Calculations on a surface Mo atom (bonded to 10 Mo, and to 2 C and Co of the adsorbate; 0.2 Å above the adsorbate-free surface's top heavy atom; one of 3 alike) beside intact adsorbed CoCp2 on adsorbate-free Mo (110) facet (coverage 0.89 per nm²) with PBEsol ΔSCF on r2SCAN+rVV10 geometries (remark: its lab check passed, but had no case like this; partly dissociated, with a bond stretched by over 18%) yield a Mo 3d5/2 core-level binding energy relative to E_F (calibrated against one experimental peak) of 227.79 eV and a Mo 3d5/2 core-level shift with respect to the substrate line of -0.11 eV.

With RPBE ΔSCF on r2SCAN+rVV10 geometries, we obtain for a Mo atom (bonded to 4 N, and to Ru of the surface) of intact adsorbed Mo(NtBu)2(NMe2)2 on adsorbate-free Ru (0001) facet (coverage 0.63 per nm²) (remark: its lab check passed, but had no case like this; partly dissociated, with a bond stretched by over 18%; its calibration, in a metal, may not carry over; less sure for a transition metal in a compound) a Mo 3d5/2 core-level binding energy relative to E_F (calibrated against one experimental peak) of 228.69 eV.